monoclinic ZrO2, O_i–Ta_Zr, charge 0, spin 1/2, about C1 symmetry, nucleus: Zr with 8 O at 2.05 to 2.39 Å, 2.19 Å from the atom with the most spin
functional: PBEsol on HSE06 geometries
remark: this charge is never the stable one; the isotropic part is numerically unsure by about 3 MHz; the isotropic part lacks core polarization
isotropic ⁹¹Zr HFCC: 9.79 MHz